Calculated properties

* Fe2Co3PdPt (Cm): r2SCAN meta-GGA density of states within about 0.4 eV of the Fermi level 0.803 states/eV per atom, spin polarisation near the Fermi level -68.89 %, largest spin moment on one atom 2.961 μB